{"compound": "monoclinic Cs2La2CeSe6", "space_group": "#12", "method": "r2SCAN+rVV10", "∂Eg/∂p [meV/GPa]": 47.9, "calculated ∂Eg/∂(ln V) [eV]": -1.33, "calculated change in the smallest direct energy gap per unit volumetric strain [eV]": -1.35, "K [GPa]": 27.8}
{"compound": "Mg(XeF2)2(AsF6)2", "space_group": "Pbam", "method": "r2SCAN+rVV10", "mean Bader charge on magnesium atoms [e]": 1.81, "mean Bader charge on arsenic atoms [e]": 3.27, "mean Bader charge on xenon atoms [e]": 1.31, "mean Bader charge on fluorine atoms [e]": -0.69}
{"compound": "tetragonal LiCeF5", "space_group": "#88", "method": "r2SCAN", "Li–F nearest-neighbor distance [angstrom]": 1.89, "Ce–F nearest-neighbor distance [angstrom]": 2.18}
{"compound": "monoclinic K2AgCu3F12", "space_group": "#8", "method": "HSE06", "calculated energy band gap [eV]": 0.00}